orthorhombic CsO₄I (Pnma), (001) face, 7.2 Å thick film | HSE03+SOC | computed band gap 4.70 eV
orthorhombic GeO (Imm2), freestanding sheet, 4 layers thick | HSE | computed band gap 3.27 eV
monoclinic ZrAuGe₂ (C2/m) | r²SCAN | DOS within ~0.4 eV of EF 0.420 states/eV per atom
monoclinic MgMn₂Cl₆ (C2/m) | r²SCAN+rVV10 (remark: not the ground state) | highest spin magnetic moment among all atomic sites 4.566 μ_B
Y2MnAsO8 (I-4m2) | HISS | magnetic moment per atom 0.17 μB per atom
NbS (P3m1) | LDA | DOS within ~0.4 eV of EF 0.596 states/eV per atom
tetragonal Hf₇TiC₈ (P4/mmm), P_C (site 1 of 4), 1/16 substitution | PET-MAD-S 1.6 (machine-learned potential) | ΔE_sub 0.43 eV
tetragonal NiSb₂O₆ (P4₂/mnm), (100) face, 9.3 Å thick film | GGA-PBEsol | magnetic moment per atom 0.22 μB per atom
orthorhombic Sn₃SiGe₄ (Amm2), neutral V_Ge (site 3 of 3), supercell size: 32 atoms | r²SCAN | DOS within ~0.4 eV of EF 0.205 states/eV per atom
Ca2CoMoO6 (I4/m) | r²SCAN | ρ 4.800 g/cm3 | average nearest-neighbor distance 2.029 Å | a-axis lattice constant 5.352 Å | lattice constant c 7.996 Å | mean interatomic distance between calcium and its 12 nearest neighbouring atoms 2.744 Å
monoclinic Hf₄NiGe₄ (C2/m), (110) face, 6.9 Å thick film | PET-OMat-S (machine-learned potential) | specific surface energy 1.88 J m-2
tetragonal Pt₈Cu (I4/mmm), neutral Cu_Pt (next to 2 Cu and 10 Pt), supercell size: 27 atoms | r²SCAN+SOC | DOS within ~0.4 eV of EF 1.091 states/eV per atom
Co5Ge3 (P63/mcm) | HISS (remark: doubtful: the run may have ended in a false, metastable or unconverged electronic or spin state) | DOS within ~0.4 eV of EF 0.136 states/eV per atom | spin polarization near the Fermi level 38.11 % | highest spin magnetic moment among all atomic sites 1.877 μ_B
tetragonal MgY₂Rh (P4/mmm) | optB88-vdW | DOS within ~0.4 eV of EF 0.777 states/eV per atom
triclinic ScMg₂Cu₂ (P1̄) | GGA-PBEsol (remark: doubtful: a reported test of magnetic order or of stability may not show what is said of it) | Hill-averaged shear modulus GH 26.88 GPa | modulus of elasticity (Hill average) 71.31 GPa
VO (P4/nmm), neutral H interstitial, 32-atom cell, O-rich | vdW-DF2 (remark: doubtful: the cells may differ in a second way, such as a distortion that only some of them made, so their differences needn't come from the stated change) | formation energy -0.37 eV
InGaO2 (R-3m), (11-20) surface, 7.5 Å film | r²SCAN | specific surface energy 1.37 J m-2
orthorhombic HfZrSn (Pnma) | AM05 | DOS within ~0.4 eV of EF 0.825 states/eV per atom
Hf4CN3 (P-3m1) | GGA-PBEsol | atomic volume 11.6 A^3/atom
orthorhombic Ti₂VO₆ (Pnnm), (010) face, 9.9 Å thick film | r²SCAN | IP 5.77 eV
Hf4VGa3 (I4/mcm), (101) surface, 11.6 Å film | HSE (remark: doubtful: it includes the strain energy of another functional's geometry) | specific surface energy 2.01 J m-2
tetragonal LaRu₂SiAs (I4mm), (100) face, 8.4 Å thick film | SG4 | DOS within ~0.2 eV of EF 0.526 states/eV per atom
hexagonal KCuTe (P6̄m2), (112̄0) face, 11.0 Å thick film | LDA | electron affinity χ 2.95 eV
tetragonal MgPt₄Pd₄ (I4/mmm) | GGA-PBEsol | atomic volume 14.8 A^3/atom
triclinic RbK₃Sn₂I₁₂ (P1) | r²SCAN | mean interatomic distance between rubidium and its 8 nearest neighbouring atoms 3.800 Å
trigonal MgMnTeO₆ (P312), neutral Mnᵢ, 27 atoms per supercell, pure elements as reference | GGA-PBEsol (remark: not the ground state) | formation energy -1.00 eV
monoclinic SrZn₂Sn₂ (P2₁/m), (010) face, 6.8 Å thick film | r²SCAN+SOC | specific surface energy 0.67 J m-2
tetragonal VRuCoGa (P4mm), (110) face, 4.2 Å thick film | rev-vdW-DF2 | computed band gap 0.00 eV
cubic HfFeRhIn (F4̄3m), neutral Hf_Fe, 32 atoms per supercell, pure elements as reference | r²SCAN (remark: doubtful) | formation energy 0.30 eV
tetragonal Sr₂Cu₄GeAs₃ (P4̄m2), neutral Ge_As (5-fold site), supercell size: 30 atoms | N12 | DOS within ~0.4 eV of EF 0.329 states/eV per atom
monoclinic Fe₂Co₂Al₇ (C2/m), (010) face, 7.4 Å thick film | r²SCAN | magnetic moment per atom 0.57 μB per atom
Ti2TaAl9 (C2/m) | BEEF-vdW | computed band gap 0.00 eV